Calculated properties

chalcopyrite copper gallium ditelluride by HSE06 + spin-orbit coupling -> undoped Seebeck coefficient at 600 K in the density-of-states scattering model -742 μV K⁻¹, undoped Seebeck coefficient at 900 K in the density-of-states scattering model -337 μV K⁻¹